amorphous SiO_x (x = 1.5) in a supercell of composition Si₄₄O₆₆, one HF molecule, at one cell's bottleneck, in a ring of 14 Si and 12 O atoms, centred 3.04 Å from the nearest atom of the undisturbed glass, closest contact H to O 2.68 Å; r2SCAN+rVV10 (remark: the glass is a bond-switching model; a lower path may be missing); length of the jump through the saddle point 2.2 Å; greatest start-to-end displacement of an atom of the glass matrix in the activated hop 0.1 Å; energy barrier for that single jump from its higher-energy side at coarser settings 0.10 eV; migration energy Em for that individual jump from its deeper side, computed with coarser settings 0.12 eV
gas-phase ion-pair formation e⁻ + MnCp(CO)(SMe2) → MnCp(CO)⁻ + Me2S⁺ + e⁻; PBE0-D3(BJ)//ωB97X-D3(BJ) (remark: not checked against measurements); 0 K thermochemical threshold energy 8.48 eV
amorphous As2Se3, one H2O molecule, at one cell's lowest site, centred 1.5 Å from the nearest atom of the undisturbed glass, closest contact H to Se 2.37 Å, at rest; r2SCAN+rVV10 (remark: a learned potential made the glass); ω_harm of the guest (highest mode, fixed host) 3560 cm^-1; rigid-host harmonic frequency ω of guest mode 2 (in descending order of frequency) 3500 cm^-1; 3rd highest guest harmonic frequency in the frozen-host approximation 1600 cm^-1; 4th highest harmonic vibrational wavenumber of the guest in the rigid glass 480 cm^-1; 5th highest harmonic vibrational wavenumber of the guest in the rigid glass 440 cm^-1; 6th highest harmonic vibrational wavenumber of the guest in the rigid glass 410 cm^-1
purple plague in Fm3̄m, O at a vacancy of Au near Au on Al's site; DFT-r2SCAN; displacement of the O atom from the nearest ideal Au lattice site 1.39 Å
polar orthorhombic (Pca21) ZrO₂ with Ce on 12.5% of the cation sites, clamped to the polar phase's (111) plane at -2% biaxial strain, in its own lowest orientation, one quasi-random Zr28Ce4O64 cell; r2SCAN+rVV10 (remark: not checked against measurements); energy difference from the polar Pca2_1 film, E − E_film(Pca2_1) -0.4 meV per formula unit
amorphous phase of In-Ga-Zn-O with 1:3:6 cation stoichiometry, O atom (bonded to 1 In, 1 Ga and 1 Zn; 3.84 Å from the defect) at an O vacancy (charge 0; the missing O was bonded to 1 Ga and 3 Zn; nearest metals Zn at 1.4 Å, Ga at 1.6 Å, Zn at 2.4 Å, Zn at 2.6 Å and Zn at 3.3 Å); LAK on r2SCAN geometries (remark: such values missed their lab check; a learned potential made the glass; includes a lasting rearrangement of the glass); ¹⁷O quadrupole coupling constant (C_Q) 3.39 MHz
3C-SiC in F-43m, Rh on Si's site, charge +1; HSE06 (partly with r2SCAN force constants) + T-matrix (remark: not checked against measurements; the defect's scattering is probably a little low; a charged defect's resonance can depend on the cell's size; from a small supercell, whose images affect the defect strongly); lowest-lying phonon scattering resonance frequency, phase-shift derived, sharp or broad 4.7 THz
W-site Ge in amorphous WSi₂, mean over sites; RPBE on r2SCAN geometries (remark: not checked against measurements; a learned potential made the glass); E_f of the substitutional defect relative to bulk Ge and bulk W 1.75 eV
ferroelectric orthorhombic hafnia, Ti_Hf–V_O, charge -2, spin 1, on the O site with 4 Hf at a mean 2.18 Å, about C1 symmetry, nucleus: Hf with 6 O at 2.06 to 2.32 Å, 3.32 Å from the atom with the most spin; DD-PBE0 on HSE06 geometries (remark: the electron may be partly the host's own); atomic spin population (Voronoi partitioning) 0.029 electrons
silicon nitride wet-etch step in which water, aided by HF, cleaves the Si-N bond of the model cluster Si(NHSiH₃)₃-NH₂ in aqueous solution, 3 further explicit waters, etchant at 1 mol/L, associative path; LC-ωPBE-D3(BJ)/SMD//B3LYP-D4 (remark: this method missed its lab check; another of the molecules may react from a side branch more easily; ωB97M-V's Si-N barriers are far below those from measured etch rates); activation free energy at 25 °C (largest rise from the reactants or any earlier minimum) 46.7 kJ/mol; log10 k (Eyring, per bond, k in s⁻¹, 25 °C, 1 M etchant) 4.6
oxygen-transfer redox reaction RhCl(PF₃)₂(g) + N₂O(g) → RhOCl(PF₃)₂(g) + N₂(g); ωB97M-V//ωB97X-D3(BJ) (remark: this method missed its lab check on activation energies; spin-contaminated; a lower saddle may exist; a far lower saddle may exist); activation enthalpy at 298 K relative to the separated reactants on the singlet surface 142.1 kJ/mol
initially bare rutile SnO2(110), after adsorbing 0.8 HBr per nm², 1.29 nm² cell; r2SCAN+rVV10 (remark: sensitive to the slab's thickness); avg. Bader partial charge, added Br on 1 Sn -0.53 e; d_Br-Sn (avg.), added Br bound to 1 Sn 2.548 Å
TiRu in Pm3̄m, Pd_Ti center; optB86b-vdW on r2SCAN geometries (remark: not checked against measurements; may not be converged with the cell's size); solution energy of Pd relative to bulk Pd and bulk Ti 2.00 eV
Cr adatom on bare MgO(100); transition-state theory on PBEsol with r2SCAN+rVV10's prefactor (remark: the same calculation in r2SCAN+rVV10 missed its lab check on barriers); hopping rate per path in the easiest direction at 25 °C 1e+08 s⁻¹; hopping rate per path in the easiest direction at 100 °C 7e+08 s⁻¹; hopping rate per path in the easiest direction at 250 °C 6.2e+09 s⁻¹; hopping rate per path in the easiest direction at 400 °C 2.1e+10 s⁻¹
the aqueous cleavage of the Ga-O bond of Ga(OH)2(H2O)-OSn(OH)3 (a cluster model of an oxide of In, Ga, Zn or Sn, such as IGZO or ITO) by HF2⁻, 3 further explicit waters, etchant at 1 mol/L, a path on which the metal first binds the new group; LC-ωPBE-D3(BJ)/SMD//B3LYP-D4 (remark: this method missed its lab check; the change with temperature is unreliable; the metal has fewer neighbors than in many solids, so may react far more easily than its film; the metal may hold too few waters; ωB97M-V's barriers on metals are below measured ones; forms with a further bridge, which can be much lower, were left out); log10 k (Eyring, per bond, k in s⁻¹, 80 °C, 1 M etchant) 7.7
hafnium in P6₃/mmc, F–vacancy complex, vacancies in equilibrium, under 1 bar of F2, if no compound forms; PBEsol on rescaled r2SCAN geometries (remark: not checked against measurements; beyond the dilute limit, so only a formal value); log10 of the fluorine solubility (atoms per host atom) at 100 °C 20.7; log10 of the fluorine solubility (atoms per host atom) at 400 °C 10.1; log10 of the fluorine solubility (atoms per host atom) at 800 °C 5.2
gaseous InCl2(OCH2CF3), name: dichloro(2,2,2-trifluoroethoxo)indium; G0W0@ωB97X-D3(BJ)//ωB97X-D3(BJ) (remark: not checked against measurements); EB of occupied level 20 (numbered from the HOMO, degenerate levels grouped) 24.9 eV; EB of occupied level 21 (numbered from the HOMO, degenerate levels grouped) 26.2 eV; EB of occupied level 22 (numbered from the HOMO, degenerate levels grouped) 26.3 eV; EB of occupied level 23 (numbered from the HOMO, degenerate levels grouped) 26.5 eV; EB of occupied level 24 (numbered from the HOMO, degenerate levels grouped) 31.4 eV; EB of occupied level 25 (numbered from the HOMO, degenerate levels grouped) 39.0 eV
Si2N2O in Cmc21, P on Si's site, net spin 0 μB at charge -1 and 1 μB at charge -2; DFT-HSE06 (remark: it has rearranged away from the named sites; one charge is never the lowest (negative U); such energies were too low in their lab check); vertical optical transition energy for electron ionization at q = -2 2.71 eV; vertical transition energy for radiative hole capture, initial charge state -2 3.88 eV
individual tantalum atom adsorbed on the (111) surface of aluminum under an equibiaxial compressive strain of 1.5%; transition-state theory on RPBE (remark: not checked against measurements; the prefactor is assumed, and may be tenfold off); hopping rate per path in the easiest direction at 25 °C 1.4e+11 s⁻¹; hopping rate per path in the easiest direction at 100 °C 3.7e+11 s⁻¹
reaction RuCp2* → Ru(cyclo[CCHCHCHCH])(Cp)* + H* on Ru(10-15) precovered with 8.9 CO per nm², 1.69 nm² cell; rev-vdW-DF2; length of the breaking C-H bond in the transition state 1.53 Å; TS imaginary mode frequency with a frozen slab (absolute value) 862 cm^-1; Q_ads^TS (Bader, net) -0.08 e; zero-point vibrational energy correction to the forward reaction barrier -0.13 eV
diamond (carbon), Ge_C–V_C, charge 0, spin 1, about D3d symmetry, nucleus: Ge with 6 C at 2.02 to 2.03 Å, part of the defect, 2.02 Å from the atom with the most spin; PBEsol on HSE06 geometries; e²qQ/h of ⁷³Ge -15.3 MHz; atomic spin population (Voronoi partitioning) 0.030 electrons
amorphous SiO2 with 4.1 OH per nm², band of the Si-O stretch of OH bonded to Si (the 2nd highest in wavenumber of 3 such; one mode per cell) at the reacting site after the step (O)2Hf(NEtMe)2* + H2O → (O)2Hf(NEtMe)(OH)* + HNEtMe (earlier: Hf(NEtMe)4 binds at O-H and loses NEtMe as HNEtMe, then the grafted group loses NEtMe as HNEtMe to another O-H), 1.5 nm² cell; rev-vdW-DF2 (remark: one small patch, and a learned potential made the glass; the product may have lower forms); average length of the stretching bonds 1.607 Å
a shorted capacitor of polar (Pca21) Hf0.5Zr0.5O2 (001) between O-ended RuO2(100) electrodes, 8 cation planes thick, ordered alloy, rutile RuO2 strained to fit the film, abrupt single-domain model, polarization counted from cubic fluorite, polarized from bottom to top, with one O moved from the film's outermost layer into the electrode at the top interface, one per 79 Å², neutral cell; r2SCAN+rVV10 (remark: not checked against measurements; the film became distorted at an interface); number of electrons accepted from the defect by the atoms of the bottom electrode itself, from Bader charge analysis 0.09; defect-induced Bader electron gain of the top electrode's own atoms 0.06; Bader charge of the displaced O -0.66 e; depth of the moved O inside the electrode, from its first metal plane 1.99 Å
amorphous In-Ga-Zn oxide (In:Ga:Zn = 1:4:1), Ga atom (neighbours O at 1.82, 1.86, 1.91 and 1.94 Å; nearest metal Ga at 3.03 Å; 3.27 Å from the defect) at interstitial H (charge +1; as a hydroxyl; nearest metals Ga at 2.4 Å, Ga at 2.4 Å, Ga at 2.8 Å, Zn at 2.9 Å and Ga at 3.0 Å); r2SCAN ΔSCF (remark: not checked against measurements; a learned potential made the glass; without the cell's charged background, about 0.2 eV higher per unit of positive charge); Ga 2p chemical shift in binding energy, referenced to the average of all Ga sites in the defect-free film 0.63 eV